Simulation summary

## RhTi2 [I4/mmm, No. 139], substitutional calcium impurity at the rhodium site, site fraction 1/9
DFT (r2SCAN) results
a-axis length: 3.085 Å
c: 9.889 Å
⟨d⟩ from the doped site to its 8 NNs: 2.785 Å
lattice volume change on a per-atom basis: 3.180 %

## LaMnSbO6 [P312], (11-20) surface, 10.2 Å film
TASK results
ionization potential (IP): 6.18 eV

## MoW3S4Te4 [Cm, No. 8], nanosheet, number of layers: 1
SOGGA results
ionization potential (IP): 5.03 eV

## Al4Ru2Co4WTi [Pmm2, No. 25]
PET-OMat-S (machine-learned potential) results
mean atomic volume: 12.9 A^3/atom

## PtZrSi2(001) surface [Cmcm, No. 63], 9.8-Å-thick slab
DFT (r2SCAN) results
work function Φ: 4.46 eV

## Bi4Ag3MgSr2 [C222, No. 21]
DFT (PBEsol) results
N(E) within ~0.4 eV of EF: 0.187 states/eV per atom

## copper germanate, neutral germanium-site vacancy in a sheet, 30 atoms/cell
DFT (PBEsol) results
remark: not the ground state
M_tot per cell: 0.000 μ_B
largest on-site spin moment: 0.062 μ_B

## BiSn3Mg4Ba2 [P-4m2, No. 115], neutral magnesium-site vacancy (site 2 of 3), 30 atoms/cell
DFT (PBEsol) results
remark: doubtful
N(E) within ~0.4 eV of EF: 0.312 states/eV per atom

## Ta2HfGe2 [P4/mbm, No. 127]
MACE-MPA-0 (machine-learned potential) results
lowest q = 0 optical phonon frequency ν_opt (minus sign if imaginary): 68.65 1/cm

## Fe3As [P63/mmc], (0001) surface, 8.4 Å film
DFT (r2SCAN) results
total magnetic moment per atom: 2.09 Bohr magnetons per atom

## PtPd3Fe [Cm, No. 8]
DFT (r2SCAN) results
mean atomic volume: 14.6 A^3/atom

## SnGe3O8 [P2/m, No. 10], substitutional nitrogen impurity at the oxygen site (site 3 of 4), site fraction 1/32
hybrid DFT (HSE06) results
energy of substitution: 4.34 eV

## IrLiNa2Cl6 [R3, No. 146], substitutional mercury impurity at the sodium site (site 1 of 2), site fraction 1/8
DFT (r2SCAN) results
M_tot per cell: 1 μ_B
largest on-site spin moment: 0.398 μ_B

## SnLa2CaN [P4/mmm, No. 123], neutral lanthanum-site vacancy, 30-atom supercell, elemental reference states
r2SCAN+rVV10+SOC results
formation enthalpy: 1.46 eV

## NiCu2Al2 [Cm], (010) surface, 7.1 Å film
HISS results
calculated bandgap: 0.00 eV

## Al6CoRh2Ru3(001) surface [Immm, No. 71], 12.5-Å-thick slab
hybrid DFT (HSE06) results
calculated bandgap: 0.00 eV

## MgBe2Te3 [Cc], (010) surface, 18.9 Å film
PBEsol+D3(BJ) results
remark: doubtful: it includes the strain energy of another functional's geometry
specific surface energy: 0.67 J/m2

## BiCoLa4Sb [Amm2, No. 38]
HISS+SOC results
mean atomic volume: 30.2 A^3/atom

## AlBNP(11-20) surface [P3m1, No. 156], 9.5-Å-thick slab
TPSS results
ionization potential (IP): 5.01 eV

## AlGa2As3(010) surface [Cc, No. 9], 6.9-Å-thick slab
HISS+SOC results
electron affinity (EA): 3.54 eV

## CuCo7 [R-3m, No. 166], substitutional gallium impurity at the cobalt site (site 4 of 4), Ga doping level: 3.57%
DFT (r2SCAN) results
N(E) within ~0.4 eV of EF: 0.736 states/eV per atom
spin polarisation of the electronic states near the Fermi level: -64.88 %
M_tot per cell: 48.72 μ_B
largest on-site spin moment: 1.926 μ_B

## AlPd2Pt [I4/mcm, No. 140], substitutional silver impurity at the platinum site, site fraction 1/8
AM05 results
remark: doubtful: it includes the strain energy of another functional's geometry
energy of substitution: 0.61 eV

## Co2Hf3Si4 [C2/m], (110) surface, 7.1 Å film
DFT (r2SCAN) results
specific surface energy: 2.10 J/m2

## sodium manganese trichloride(0001) surface [R-3, No. 148], 12.3-Å-thick slab
PBEsol+DMFT results
largest long-lived d-shell local moment in the paramagnetic state: 4.880 μ_B
largest equal-time local magnetic moment of any d shell: 4.892 μ_B

## B2 MnPd [Pm-3m], Sb substituting for Mn, 1 in 16
optPBE-vdW results
N(E) within ~0.4 eV of EF: 0.630 states/eV per atom
spin polarisation of the electronic states near the Fermi level: -2.11 %
M_tot per cell: 3.484 μ_B
largest on-site spin moment: 3.806 μ_B

## PdLaP [P63/mmc, No. 194], substitutional silver impurity at the palladium site, site fraction 1/8
optB88-vdW results
remark: doubtful: it includes the strain energy of another functional's geometry
energy of substitution: 1.52 eV

## Al3Sc2La(110) surface [P4/mmm, No. 123], 7.3-Å-thick slab
DFT (LDA) results
calculated bandgap: 0.00 eV

## HgSe [Pmmn], (100) surface, 4.3 Å film
hybrid DFT (HSE06) results
electron affinity (EA): 3.93 eV

## MgSb2P2O10 [P1], C substituting for P (site 1 of 2), 1 in 6
r2SCAN+D3(BJ)-ATM results
energy of substitution: 5.06 eV

## La5AgIn4 [P4/mmm]
r2SCAN+SOC results
remark: doubtful: it includes the strain energy of another functional's geometry
formation energy per atom: -0.57 eV/atom

## Pb3MgTeS2Se [P1, No. 1]
MACE-MPA-0 (machine-learned potential) results
speed of sound (shear waves, polycrystal): 1.451 km/s
Debye temperature from elastic constants: 156.7 K

## Al3GaN4 [Cc, No. 9], neutral gallium antisite on the aluminum site (site 3 of 3), 32-atom supercell, elemental reference states
r2SCAN+D4 results
formation enthalpy: 1.90 eV